Calculated properties

Crystal	Space group	System	Method	Remark	Lattice thermal conductivity reduction at 300 K [%]	Defect-induced thermal resistivity at 300 K [m K/kW]
4H-SiC	P63mc	interstitial O, 4H polytype, charge -2, no free-carrier scattering, 1e20 defects/cm³, averaged over directions	HSE06 (partly with r²SCAN force constants) + T-matrix and Boltzmann transport	the same calculation in r2SCAN missed its lab check on dopants that give free carriers; the defect's scattering is probably a little low	39	1.4
wurtzite AlN	P63mc	Ge on Al's site, charge -1, no free-carrier scattering, 1e20 defects/cm³, averaged over directions	HSE06 (partly with r²SCAN force constants) + T-matrix and Boltzmann transport	the same calculation in r2SCAN missed its lab check on dopants that give free carriers; the defect's scattering is probably a little low	69	6.6